DFT results

According to GGA-PBEsol, double perovskite Ca2MgTeO6 has a mass density of 4.67 g/cc and an energy relative to competing phases of -16 meV atom⁻¹.

At the r²SCAN level, Zn2Cr7SbSe2S6 [P-31m] shows a mass density of 5.08 g/cc, an energy relative to competing phases of 167 meV atom⁻¹, an E_coh of 3.56 eV/atom and a DOS at E_F of 0.37 per eV per atom.

According to r²SCAN, Gd4Cu2O [I4/mmm] has a mass density of 8.26 g/cc, an energy relative to competing phases of 87 meV atom⁻¹, an E_coh of 4.72 eV/atom and a DOS at E_F of 0.85 per eV per atom.

At the r²SCAN level, In3Zr4SnTe4 [Pmmm] shows a mass density of 7.64 g/cc, an energy relative to competing phases of 50 meV atom⁻¹, an E_coh of 4.23 eV/atom and a DOS at E_F of 0.31 per eV per atom.